Simulation summary

Task: estimate the MACE-MPA-0 (machine-learned potential) result for GeSb2Se4 (space group I-4m2) (remark: without LO-TO splitting).
Answer: highest optical phonon frequency at Γ 142 cm⁻¹

Q: What does GGA-PBEsol give for hexagonal Ta2NbCN2 (space group P-6m2, #187) (keeping the NbW2CN2 lattice)?
A: The density of states within about 0.2 eV of the Fermi energy is 0.367 states/eV per atom, the orientationally averaged unscreened plasma frequency is 4.129 eV, the bare in-plane plasma frequency ω_p,ab is 4.769 eV, the free-carrier plasma energy in the c direction is 2.378 eV, the direction-averaged ρλ is 13.38 10⁻¹⁶ Ω m² and the (ρλ)_ab is 10.38 10⁻¹⁶ Ω m².

Q: What does r²SCAN give for full-Heusler Ni2MnSb?
A: The magnetization M is 1.07 μ_B/atom.
Experimentally, Ni2MnSb (Fm-3m) has a saturation moment per atom of 0.88 μB (L2_1).

Q: What does r²SCAN give for orthorhombic In4P3Sb (space group Amm2, #38)?
A: The V/N is 28.0 Å³/atom.